crystal  case  method  remark  Δ(E_vac − E_VBM) relative to the bare film (bulk VBM, mean of the two faces) [eV]
unsupported 6-cation-layer (010) slab cleaved from ferroelectric o-ZrO2 (Pca21)  polar axis along c, 2 O replaced by NH on each surface per 27 Å² cell  one-shot HSE06 on r2SCAN+rVV10 orbitals and geometries  not checked against measurements; sensitive to the arrangement of H  -1.46